r2SCAN+rVV10 predicts that polar Pca2₁ orthorhombic Hf0.5Zr0.5O2 ((101) film at +2% biaxial strain, one quasi-random Hf16Zr16O64 cell) has a mean Born dynamical charge of Hf of 5.25 e, a mean Born dynamical charge of Zr of 5.34 e and a mean Born dynamical charge of O of -2.65 e.